Calculations on an O atom (bonded to 2 In and 1 Ga; 3.22 Å from the defect) at an O vacancy holding one H (charge -1; as H on metal; the missing O was bonded to 1 In, 1 Ga and 2 Zn; nearest metals Zn at 1.8 Å, Zn at 1.9 Å, Ga at 2.1 Å, In at 2.4 Å and In at 3.4 Å) in amorphous In-Ga-Zn oxide (In:Ga:Zn = 2:3:1) with r²SCAN (remark: such values missed their lab check; a learned potential made the glass; metals trap two of the electrons, and in HSE06 such forms are almost never as stable as charge +1) yield a quadrupole coupling C_Q of ¹⁷O of 5.63 MHz and a field-gradient asymmetry η of 0.62.
With r²SCAN, we obtain for an O atom (bonded to 1 In and 3 Zn; 3.68 Å from the defect) at interstitial H (charge -1; as H on metal; nearest metals Zn at 1.6 Å, Zn at 1.7 Å, Ga at 2.5 Å, Zn at 2.5 Å and Ga at 3.0 Å) in amorphous oxide with a metal composition of In:Ga:Zn = 2:1:3 (remark: such values missed their lab check; a learned potential made the glass; usually not the lowest form at this charge) a quadrupole coupling C_Q of ¹⁷O of 1.87 MHz and a field-gradient asymmetry η of 0.53.
Calculations on an O atom (neighbours Zn at 1.88 Å (which has 4 O), Zn at 1.95 Å (4 O), Zn at 1.99 Å (4 O), Zn at 2.02 Å (4 O); 2.68 Å from the defect) at an O vacancy with one H 2.3 Å away (charge -1; as H on metal; the missing O was bonded to 2 Ga and 1 Zn; the metals nearest to the vacant site are Ga at 1.6 Å, Ga at 1.8 Å, Zn at 2.5 Å, Zn at 2.9 Å and Zn at 3.3 Å) in amorphous ternary oxide containing gallium and zinc in a mole ratio of 1 to 5 with HSE06 on r2SCAN geometries (remark: such values missed their lab check; a learned potential made the glass; metals trap two of the electrons, and in HSE06 such forms are almost never as stable as charge +1) yield a quadrupole coupling C_Q of ¹⁷O of 2.39 MHz and a field-gradient asymmetry η of 0.47.
With HSE06 on r2SCAN geometries, we obtain for an O atom (bonded to 4 Zn; 2.88 Å from the defect) at interstitial H (charge -1; as a hydroxyl; nearest metals Zn at 2.4 Å, Zn at 2.5 Å, Zn at 2.6 Å, Zn at 2.7 Å and In at 2.8 Å) in amorphous oxide with a metal composition of In:Ga:Zn = 1:1:2 (remark: such values missed their lab check; a learned potential made the glass; it may ionize in a larger cell; metals trap two of the electrons, and in HSE06 such forms are almost never as stable as charge +1) a quadrupole coupling C_Q of ¹⁷O of 1.30 MHz.